First-principles data

With HISS, we obtain for Li on Zn's site next to a vacancy of In in InGaZnO4 (P2/m) (with its cations ordered, on the In site with 6 O neighbours at a mean 2.19 Å, net spin 1 μB at charge -1 and 2 μB at charge -2, in a metastable form at charge -1) (remark: may be a broken-symmetry spin state; one charge is never the lowest (negative U); such values missed their lab check) an emission FWHM at 0 K for electron capture in charge state -1 of 0.55 eV.
With transition-state theory on RPBE//r2SCAN+rVV10, we obtain for the reaction O-Mo(NtBu)2(NMe2)* + H2O → O-Mo(NtBu)2(OH)* + HNMe2 (co-reactant's ligand exchange; following O-H* + Mo(NtBu)2(NMe2)2 → O-Mo(NtBu)2(NMe2)* + HNMe2; the grafted Mo is bonded to one O of the surface) on α-cristobalite SiO2(101) with 4.9 single silanols per nm² (1.63 nm² cell) (remark: r2SCAN+rVV10 missed its lab check on barriers; the products lie above the transition state) a common logarithm of the rate constant in s⁻¹ for the adsorbed reactant to cross the barrier at 300 °C of 5.6 and a common logarithm of the rate constant in s⁻¹ for the adsorbed reactant to cross the barrier at 400 °C of 6.5.
With rev-vdW-DF2, we obtain for the band of the antisymmetric Si-H stretch of SiH3 bonded to Sn (one mode per cell) at the reacting site after the step SiH4(g) → SiH3* + H* (at the two atoms of one dimer (bare Si and bare Sn)) on bare Si(001)-2×1 (lateral cell size 2.4 nm²) (remark: the product may have lower forms) a harmonic normal-mode frequency of 2160 1/cm.
With HSE06, we obtain for a vacancy on the Al sublattice (VAl) in α-Al$_2$O$_3$ (net magnetization 3 μB (q = 0), 2 μB (q = -1)) (remark: the spin is unsure; such energies were too low in their lab check) a vertical photoluminescence energy for electron capture at charge 0 of 5.54 eV, a vertical absorption energy for exciting an electron from the defect at charge -1 to the conduction band of 7.71 eV, a vertical optical emission energy, defect to valence band, charge -1 before capture of 0.40 eV and a vertical photoionisation energy for hole release from charge state 0 of 2.57 eV.
Calculations on tricarbonyl(trimethylenemethane)ruthenium adsorbed on a full inhibitor layer of HCOOH (bound by HCOOH + NH2* → CHO2* + NH3; 4.3 per nm²), less one molecule per cell, on a-Si$_3$N$_4$ with 4.3 NH$_2$/nm² and 4.3 NH/nm² (lateral cell area: 1.16 nm²) with r2SCAN+rVV10 (remark: not checked against measurements; one patch of a glass that a learned potential made; the slab has a lower form) yield a molecular adsorption energy (negative if bound) of -0.66 eV.
With rev-vdW-DF2, we obtain for BH$_3$* → BH$_2$* + H* on Ru(0001) precovered with 5.9 Cl/nm² (simulation cell of 1.02 nm² in the surface plane) (remark: not checked against measurements) a reaction energy relative to isolated adsorbed species, without coadsorbate interactions of -0.27 eV.
Calculations on a C atom (bonded to 3 H and C; one of 4 alike) of intact adsorbed Hf(NEtMe)4 on bare m-HfO$_2$($\bar{1}$11) surface (adsorbed at an areal density of 0.76/nm²) with HSE06 ΔSCF on r2SCAN+rVV10 geometries (remark: not checked against measurements) yield a carbon 1s core-electron binding energy shift (ΔCEBE) from the C site with 3 H and one C as bonded neighbours in an isolated TEMAH molecule of -0.22 eV.
With RPBE ΔSCF on r2SCAN+rVV10 geometries, we obtain for a C atom (bonded to H, C and S, and to W of the surface; one of 2 alike) of intact adsorbed thiophene on bare W(110) (coverage 0.88 per nm²) (remark: not checked against measurements; at best metastable, as a reacted form is lower) a core-level C 1s binding-energy shift (relative to C bonded to H, C and S in gaseous thiophene, after adding the adsorbate-free surface's work function) of -1.81 eV.